According to HSE06, TlNO2 (P3_121) ((0001)-plane biaxial strain: +2.4%, cell clamped out of plane) (remark: doubtful) has an orientationally averaged effective hole mass (harmonic average) of 2.854 m_0.
According to PET-MAD-S 1.6 (machine-learned potential), Ge4Si7C (P3m1) has a formation enthalpy of 0.21 eV per atom.
According to r2SCAN+D3(BJ), Sn4CdMgO6 (Pm) (remark: doubtful: the gap is so narrow that the bands may be inverted) has an effective mass of electrons of 0.72 m_0.
According to r2SCAN, Hf2Mn3Co (R-3m) has a density of electronic states g(E) within roughly 0.2 eV on either side of the Fermi level of 0.614 states/eV per atom, a spin polarization near the Fermi level of 36.06 % and a largest on-site spin moment of 2.429 Bohr magnetons.
At the HSE06 level, IrNbSr2O6 (Fm-3m) shows a formation enthalpy of -2.51 eV per atom.
According to r2SCAN, Sr3Si2SnGe (Imm2) has a volume of 28.0 Å3/atom.
At the vdW-DF2 level, beta-Zr (Im-3m) (remark: doubtful: the cell is unstable against strain in DFT) shows a second-order elastic constant C11 of 77.21 GPa, a second-order elastic constant C12 of 88.75 GPa and a second-order elastic constant C44 of 31.66 GPa.
According to MACE-MPA-0 (machine-learned potential), PtBaGe2 (R-3m) has a volume of 24.3 Å3/atom.
At the r2SCAN+D3(BJ) level, C5H10N2Te2 (C2/c) (at p = 6 GPa) shows a volume of 8.5 Å3/atom.
According to HSE06, Ti2Te3 (R-3) ((10-10)-plane biaxial strain: +3%, cell clamped out of plane) has a density of electronic states g(E) within roughly 0.2 eV on either side of the Fermi level of 0.501 states/eV per atom, an E(ε) − E(0) of 17.35 meV per atom and a mean biaxial stress (tension positive) of 3.472 GPa.
At the r2SCAN level, In5N2P2Sb (I-4m2) shows an a-axis length of 3.960 Å, a unit cell dimension c of 29.05 Å, a theoretical density of 5.728 g/cm^3 and an avg. NN distance rNN of 2.387 Å.
According to WC, Ni3Pt4Co (I4/mmm) has a volume of 13.0 Å3/atom.
According to r2SCAN, LiTiPb2O6 (I4/m) has a density of electronic states g(E) within roughly 0.2 eV on either side of the Fermi level of 0.298 states/eV per atom.
At the AM05 level, Ti5Si (P-62m) (at p = 5 GPa) shows a computed band gap of 0.00 eV.
At the r2SCAN level, Ba2InSbP (P21/m) (at 1 GPa) shows a volume of 35.2 Å3/atom.
According to r2SCAN+SOC, AuPtCa2 (Amm2) (+2.4% strain applied along the [100] axis) has a volume of 24.0 Å3/atom.